{"formula": "orthorhombic AlGaN2(100) [wurtzite (11-20)]/orthorhombic BeAl2O4(101) heterojunction", "xc": "r2SCAN+rVV10 with HSE06 band edges", "valence band offset ΔEv (positive if lower in BeAl2O4) [eV]": 2.26, "conduction band offset ΔEc (positive if lower in BeAl2O4) [eV]": -1.75}